First-principles data

1. C$_2$MoSc (P6$_3$/mmc, hexagonal): SG4 frequency of the lowest Γ-point optical mode (negative values denote imaginary frequencies) 119.9 cm⁻¹
2. Se$_2$TeZn$_3$ (P3m1, trigonal): GGA-PBEsol frequency of the lowest Γ-point optical mode (negative values denote imaginary frequencies) 37.93 cm⁻¹, isotropic average of the lattice thermal conductivity tensor at room temperature 11.59 W m-1 K-1, κ$_{lat}$ ⊥ c at room temperature 12.08 W m-1 K-1, c-axis lattice thermal conductivity at room temperature 10.62 W m-1 K-1, directionally averaged lattice thermal conductivity at room temperature without isotope scattering 12.08 W m-1 K-1
3. Cd$_4$HgSeTe$_4$ (I-4m2, tetragonal): GGA-PBEsol frequency of the lowest Γ-point optical mode (negative values denote imaginary frequencies) 22.40 cm⁻¹
4. ZrAu3 (P63/mmc): HSE frequency of the lowest Γ-point optical mode (negative values denote imaginary frequencies) 31.66 cm⁻¹
5. Y2O3 (Pbcn), at 15 GPa: r²SCAN frequency of the lowest Γ-point optical mode (negative values denote imaginary frequencies) 89.59 cm⁻¹, mean electronic dielectric constant ε$_∞$ 4.043, directionally averaged long-wavelength refractive index 2.011; vs experimental value: Y2O3 (Ia-3) at ambient pressure: electronic permittivity = 3.72 (square of refractive index), refractive index = 1.92 (average index)
6. BeOsSi (I4mm, tetragonal): N12 frequency of the lowest Γ-point optical mode (negative values denote imaginary frequencies) 278.7 cm⁻¹, mean electronic dielectric constant ε$_∞$ 15.63, directionally averaged long-wavelength refractive index 3.953
7. indium nitride, under +4.5% shear between [1-100] and [0001]: DFT-LDA frequency of the lowest Γ-point optical mode (negative values denote imaginary frequencies) 85.09 cm⁻¹
8. MgOSc$_3$ (Pm-3m, cubic), under +3% shear between [110] and [001]: HSE12 frequency of the lowest Γ-point optical mode (negative values denote imaginary frequencies) 215.1 cm⁻¹